DFT results

Sc3Zn4Sn2 (P-62m) by MACE-MPA-0 (machine-learned potential) -> volume 19.5 Å³/atom